- Ag2IBr [P4/mmm]: DFT-PBE calculated density 6.472 g/cc, average nearest-neighbor distance 2.972 Å
- Ga4PAs3 [Amm2]: DFT-PBEsol calculated density 5.044 g/cc, average nearest-neighbor distance 2.405 Å, unit cell dimension a 3.966 Å, unit-cell edge length b 7.927 Å, c-axis length 11.20 Å, average Ga-site bond length (4 nearest neighbors) 2.427 Å